DFT results

Within r²SCAN, CdNb₂Ti [P4₂/mmc] is found to have a volume per atom of 18.2 Å^3/atom.